{"compound": "Mn5MoO8", "space_group": "C2, monoclinic", "method": "PBE+U", "net magnetic moment μ [μB/atom]": 0.36}
{"compound": "MgHfO3", "space_group": "R3m", "system": "on the lattice of MgTiO3", "method": "vdW-DF-cx", "calculated Eg^dir [eV]": 2.475}
{"compound": "InCrO3", "space_group": "Pna2_1, orthorhombic", "system": "biaxially strained by +1.6% in the (100) plane", "method": "PW91", "remark": "doubtful: the result may have an error that comes from the set-up or the analysis", "electron band mass [m_0]": 0.35}
{"compound": "Pb5C4Ge", "space_group": "R3m, rhombohedral", "method": "PBEsol", "formation energy [eV/atom]": 1.30}
{"compound": "Ca2TiSnO6", "space_group": "P4/mmm, tetragonal", "method": "HSEsol", "calculated energy gap [eV]": 3.33}
{"compound": "ScTaSnAs", "space_group": "Pmmn, orthorhombic", "method": "r²SCAN", "crystal density [g/cc]": 8.236, "⟨dNN⟩ [angstrom]": 2.645, "lattice constant a [angstrom]": 3.565, "unit cell dimension b [angstrom]": 5.593, "lattice constant c [angstrom]": 8.485, "⟨dNN⟩ (Sn site, 6-fold coordination) [angstrom]": 2.968}
{"compound": "ordered GeS0.5Te0.5", "space_group": "Cm, monoclinic", "system": "[100] axis strained uniaxially by +2.4%", "method": "rev-vdW-DF2", "V/N [Å3/atom]": 25.4}
{"compound": "ordered Cs0.5Rb0.5Cl0.5I0.5", "space_group": "P4mm, tetragonal", "method": "optB88-vdW", "V/N [Å3/atom]": 47.5}
{"compound": "ordered Sn0.2Si0.8C", "space_group": "P3m1, trigonal", "system": "under biaxial strain of -3.6% in the (0001) plane, other dimensions fixed", "method": "GFN1-xTB (tight binding)", "calculated energy gap [eV]": 1.79}
{"compound": "FeNi21InSi6", "space_group": "F-43m, cubic", "method": "PBE", "maximum local spin moment [μB]": 3.220}
{"compound": "ordered IrPdGe0.5Si0.5", "space_group": "P3m1, trigonal", "system": "biaxially strained by +0.5% in the (10-10) plane", "method": "PBE", "lattice constant c [angstrom]": 6.232, "crystal density [g/cc]": 12.67, "⟨dNN⟩ [angstrom]": 2.478, "d_min(Ge–first shell) [angstrom]": 2.461, "longest Ge–neighbour distance in the first coordination sphere [angstrom]": 2.569, "strain along the (10-10) plane normal [%]": -0.619}
{"compound": "CoNiSi", "space_group": "P3m1, trigonal", "method": "PET-OMat-S (machine-learned potential)", "V/N [Å3/atom]": 10.8}
{"compound": "MnFe4Pd11", "space_group": "Cm, monoclinic", "method": "AM05", "net magnetic moment μ [μB/atom]": 1.23}
{"compound": "SnSi2", "space_group": "I-4m2, tetragonal", "system": "at the lattice parameters of GeSi2", "method": "MACE-MPA-0 (machine-learned potential)", "isotropic shear modulus μ (Hill approximation) [GPa]": 16.96, "Young's modulus (Voigt–Reuss–Hill average) [GPa]": 48.99, "c11 [GPa]": 172.2, "c12 [GPa]": 122.5, "c13 [GPa]": 138.6, "c33 [GPa]": 164.0}
{"compound": "ordered Hf0.5Zr0.5C", "space_group": "P4/mmm, tetragonal", "system": "[100] axis strained uniaxially by -4.5%", "method": "LDA", "remark": "without LO-TO splitting", "highest Γ-point phonon frequency [cm^-1]": 571}
{"compound": "3R-molybdenum(IV) selenide", "system": "biaxially strained by -0.5% in the (0001) plane", "method": "rev-vdW-DF2", "lattice constant a [angstrom]": 3.290, "lattice constant c [angstrom]": 19.52, "crystal density [g/cc]": 6.910, "⟨dNN⟩ [angstrom]": 2.536, "d_min(Se–first shell) [angstrom]": 2.536, "longest Se–neighbour distance in the first coordination sphere [angstrom]": 2.537, "measured": "unstrained MoSe2 (3R, R3m): a = 3.296 Å; unstrained MoSe2 (P63/mmc): density = 6.9 g/cm³"}
{"compound": "PbZrO3 (lead zirconium oxide)", "space_group": "P4mm, tetragonal", "system": "biaxially strained by +1.2% in the (100) plane", "method": "PBEsol", "strain energy Es [meV/atom]": 2.829, "average of the two in-plane principal stresses (tension taken as positive) [GPa]": 2.680}
{"compound": "PbCdSeTe", "space_group": "R3m, rhombohedral", "system": "[0001] axis strained uniaxially by -1.6%", "method": "LDA", "strain energy Es [meV/atom]": 1.020, "applied uniaxial stress (σ > 0 for tension) [GPa]": -0.761}
{"compound": "Ta3Sn", "space_group": "P6_3/mmc, hexagonal", "method": "PBEsol", "near-Fermi-level density of states (DOS, window half-width ≈ 0.2 eV) [states/eV per atom]": 1.093}
{"compound": "GeGaSbTe4", "system": "2D sheet, +1.2% equibiaxial in-plane strain", "method": "RPBE+SOC", "remark": "doubtful", "ionization potential [eV]": 4.91}
{"compound": "NaBiTi2O6", "space_group": "P4mm", "method": "MACE-MPA-0 (machine-learned potential)", "remark": "without LO-TO splitting", "highest Γ-point phonon frequency [cm^-1]": 785}
{"compound": "AgCuAl2", "space_group": "P4mm, tetragonal", "method": "rev-vdW-DF2", "crystal density [g/cc]": 6.118, "⟨dNN⟩ [angstrom]": 2.682, "lattice constant a [angstrom]": 2.806, "lattice constant c [angstrom]": 7.770, "⟨dNN⟩ (Al site, 13-fold coordination) [angstrom]": 2.878}
{"compound": "AlBN2", "space_group": "R3m, rhombohedral", "system": "under an applied pressure of 2.5 GPa", "method": "HSE06@PBE", "calculated Eg^dir [eV]": 5.370}
{"compound": "SrPtAs", "space_group": "P63/mmc", "method": "WC", "V/N [Å3/atom]": 23.4}